Computed values

DFT (LDA) run on ordered MgSe0.125Te0.875 (Pmm2, orthorhombic) finished: direction-averaged hole mass mh (harmonic mean) = 0.414 m0